According to rev-vdW-DF2, an ordered monolayer of the phosphonic acid C11H25O3P (R-PO(OH)2 → RPO3H* + ½ H2, R = undecyl) on bare Pt(111) substrate (grafting density 3.75 molecules/nm², 1 per simulation cell) has a no. of gauche bonds in tails of 0 per cell, an average number of bonds to the surface of 2 per molecule and a mean O_ads–Pt_surf bond length of 2.17 angstrom.
At the rev-vdW-DF2 level, an ordered monolayer of the thiol C11H24OS (R-SH → RS* + H*, R = 11-hydroxyundecyl, H* on a surface anion) on bare rutile TiO2(110) (2.61 molecules per nm², 1 per cell) (remark: sensitive to the slab's thickness) shows a no. of gauche bonds in tails of 0 per cell, an average number of bonds to the surface of 1 per molecule and a distance from the adsorbed molecule's S to the surface Ti it is bonded to of 2.41 angstrom.
According to rev-vdW-DF2, an ordered monolayer of the alkyne C10H18 (R-C≡CH → RCC* + ½ H2, R = octyl) on bare Ta(110) substrate (grafting density 4.35 molecules/nm², 1 per simulation cell) has a no. of gauche bonds in tails of 0 per cell, an average number of bonds to the surface of 6 per molecule and a mean C_ads–Ta_surf bond length of 2.24 angstrom.
According to rev-vdW-DF2, an ordered monolayer of the phosphonic acid C8H19O3P (R-PO(OH)2 → RPO3* + H2, R = octyl) on bare Rh(111) substrate (grafting density 3.22 molecules/nm², 1 per simulation cell) has a no. of gauche bonds in tails of 0 per cell, an average number of bonds to the surface of 3 per molecule and a mean O_ads–Rh_surf bond length of 2.04 angstrom.
At the rev-vdW-DF2 level, an ordered monolayer of the aminosilane C14H16F17NSi (O-H* + R-SiMe2(NMe2) → O-SiMe2R* + HNMe2, R = 1H,1H,2H,2H-perfluorodecyl) on hydroxylated monoclinic ZrO$_{2}$($\bar{1}$11) with 4.5 bridging OH per nm² (grafting density 2.25 molecules/nm², 1 per simulation cell) shows a no. of gauche bonds in tails of 0 per cell, an average number of bonds to the surface of 1 per molecule and a distance from the adsorbed molecule's Si to the surface O it is bonded to of 1.65 angstrom.
According to rev-vdW-DF2, an ordered monolayer of the alkyne C6H10 (R-C≡CH → RCC* + ½ H2, R = butyl) on bare Al(111) substrate (grafting density 4.84 molecules/nm², 1 per simulation cell) has a no. of gauche bonds in tails of 0 per cell, an average number of bonds to the surface of 2 per molecule and a mean C_ads–Al_surf bond length of 2.18 angstrom.
According to rev-vdW-DF2, an ordered monolayer of the alkene C6H12 (C-H* + R-CH=CH2 → C-CH2CH2R*, R = butyl) on diamond(111), with one H on each top C atom (4.56 molecules per nm², 1 per cell) has a no. of gauche bonds in tails of 0 per cell, an average number of bonds to the surface of 1 per molecule and a bond length from the molecule's C to the surface's C of 1.59 Å.
At the rev-vdW-DF2 level, an ordered monolayer of the alcohol C18H38O (R-OH → RO* + H*, R = octadecyl, H* on a surface anion) on bare MgO(100) (4.55 molecules per nm², 2 per cell) (remark: protons moved, so the layer isn't quite the equation's product) shows a no. of gauche bonds in tails of 0 per cell, an average number of bonds to the surface of 1 per molecule and a mean O_ads–Mg_surf bond length of 2.08 angstrom.
According to rev-vdW-DF2, an ordered monolayer of the phosphonic acid C8H19O3P (R-PO(OH)2 → RPO3H* + ½ H2, R = octyl) on clean TiC(100) surface (grafting density 3.06 molecules/nm², 2 per simulation cell) has a no. of gauche bonds in tails of 0 per cell, an average number of bonds to the surface of 2 per molecule and a mean O_ads–Ti_surf bond length of 2.04 angstrom.
At the rev-vdW-DF2 level, an ordered monolayer of the carboxylic acid C19H38O2 (R-COOH → RCOO* + ½ H2, R = octadecyl) on bare Re(0001) substrate (grafting density 5.08 molecules/nm², 1 per simulation cell) shows a no. of gauche bonds in tails of 0 per cell, an average number of bonds to the surface of 2 per molecule and a mean O_ads–Re_surf bond length of 2.14 angstrom.
According to rev-vdW-DF2, an ordered monolayer of the aminosilane C8H21NSi (O-H* + R-SiMe2(NMe2) → O-SiMe2R* + HNMe2, R = butyl) on OH-saturated 4H-SiC(0001), each outermost Si carrying one OH (grafting density 2.04 molecules/nm², 1 per simulation cell) (remark: on the hexagonally stacked one of this polytype's two terraces) has a no. of gauche bonds in tails of 0 per cell, an average number of bonds to the surface of 1 per molecule and a distance from the adsorbed molecule's Si to the surface O it is bonded to of 1.68 angstrom.
According to rev-vdW-DF2, an ordered monolayer of the alkyne C6H10 (R-C≡CH → RCC* + ½ H2, R = butyl) on bare Au(111) (3.92 molecules per nm², 2 per cell) (remark: without the herringbone reconstruction) has a no. of gauche bonds in tails of 0 per cell, an average number of bonds to the surface of 3 per molecule and a mean C_ads–Au_surf bond length of 2.23 angstrom.
At the rev-vdW-DF2 level, an ordered monolayer of the phosphonic acid C11H26NO3P (R-PO(OH)2 → RPO3H* + H*, R = 11-aminoundecyl, H* on a surface anion) on bare wurtzite ZnO(10$\bar{1}$0) (grafting density 2.39 molecules/nm², 2 per simulation cell) (remark: protons moved, so the layer isn't quite the equation's product) shows a no. of gauche bonds in tails of 0 per cell, an average number of bonds to the surface of 2 per molecule and a mean O_ads–Zn_surf bond length of 1.94 angstrom.
According to rev-vdW-DF2, an ordered monolayer of the amine C12H27N (R-NH2 → RNH2*, R = dodecyl) on bare CoSi2(111), ending in a Si-Co-Si trilayer (grafting density 5.47 molecules/nm², 2 per simulation cell) (remark: not every molecule is bonded to the surface) has a no. of gauche bonds in tails of 0 per cell, an average number of bonds to the surface of 0.5 per molecule and a distance from the adsorbed molecule's N to the surface Si it is bonded to of 1.97 angstrom.
According to rev-vdW-DF2, an ordered monolayer of the carboxylic acid C9H18O2 (R-COOH → RCOO* + ½ H2, R = octyl) on bare Ir(111) (4.49 molecules per nm², 2 per cell) has a no. of gauche bonds in tails of 0 per cell, an average number of bonds to the surface of 2 per molecule and a mean O_ads–Ir_surf bond length of 2.11 angstrom.
According to rev-vdW-DF2, an ordered monolayer of the sulfonic acid C8H18O3S (R-SO3H → RSO3* + ½ H2, R = octyl) on clean NiAl(110) surface (grafting density 4.33 molecules/nm², 1 per simulation cell) has a no. of gauche bonds in tails of 0 per cell, an average number of bonds to the surface of 2 per molecule and a mean O_ads–Al_surf bond length of 1.92 angstrom.